First-principles data

Co₄LiZnGe₂ (space group P4/mmm, tetragonal)
functional: r2SCAN meta-GGA
computed band gap: 0.0 eV

In5PAs3Sb (space group Imm2), (100) surface, 8.7 Å film
functional: r2SCAN meta-GGA
electron affinity χ: 4.0 eV

Ta₅Mn₄Fe(1 0 1) slab (space group P4/mmm, tetragonal), 8.9 Å slab
functional: r2SCAN meta-GGA
surface energy γ: 2.8 J m⁻²

HfCo₄Al₃ (space group P4/mmm, tetragonal), neutral Co on the Hf site (Co_Hf), 32-atom cell, μ_i = μ_i(pure element)
functional: DFT (PBEsol)
defect formation enthalpy ΔH_f: 1.8 eV

WMo₄Al (space group P1̄, triclinic)
functional: HISS
electronic DOS in a window of about ±0.4 eV centered on the Fermi energy: 0.382 states/eV per atom

SrAg₂S₂(0001) slab (space group P3̄m1, trigonal), 13.8 Å slab
functional: LAK
ionization energy: 4.8 eV

TiIn3 (space group I4/mmm), (100) surface, 8.3 Å film
functional: HISS
remark: doubtful: it includes the strain energy of another functional's geometry
surface energy γ: 1.2 J m⁻²

Sn₂ZrF₈ (space group C2/m, monoclinic), Au dopant on a Sn site (Au_Sn), 1 out of 6
functional: BEEF-vdW
remark: doubtful: it includes the strain energy of another functional's geometry
ΔE_sub: 5.1 eV

VRu₂Zn(1 1 0) slab (space group Fm3̄m, cubic), 8.4 Å slab
functional: DFT (PBEsol)
E_vac − E_F: 4.8 eV

Rb₃NiO₂(1 0 0) slab (space group P4₂/mnm, tetragonal), 12.5 Å slab
functional: DFT (PBEsol)
surface energy γ: 0.4 J m⁻²

SrTcO₃(1 0 0) slab (space group C2/m, monoclinic), 12.2 Å slab
functional: r2SCAN meta-GGA
ionization energy: 3.6 eV

ordered MgSi₀.₅Ge₀.₅P₀.₅As₁.₅ (space group P1, triclinic)
functional: B1WC
remark: doubtful: it includes the strain energy of another functional's geometry
ΔE_mix vs. C2 Mg₂Si₂PAs₃ and C2 Mg₂Ge₂PAs₃: -0.508 meV atom⁻¹

CaCuIn (space group P-62m), (10-10) surface, 19.1 Å film
functional: r2SCAN meta-GGA
E_vac − E_F: 2.8 eV

ScMnRuSi2 (space group I-4m2)
functional: r2SCAN meta-GGA
net magnetization: 0.6 μB/atom

ordered SnCdSTe₀.₂₅Se₀.₇₅ (space group Fmm2, orthorhombic)
functional: DFT-LDA
remark: doubtful: it includes the strain energy of another functional's geometry
ΔE_mix vs. Pmmn SnCdSSe and Pmmn SnCdSTe: 10.43 meV atom⁻¹

ZnGa₄As₄S (space group R3m, rhombohedral)
functional: optB86b-vdW
electron band mass: 0.04 mₑ